First-principles data

When the O$_\text{N}$ defect in wurtzite InN (P6$_{3}$mc) (defect charge of +1) is calculated with PBEsol (remark: the host's gap nearly or wholly closes in this functional), the O–In bond-stretching force constant (4 nearest In neighbours) is 3.0 eV/Å².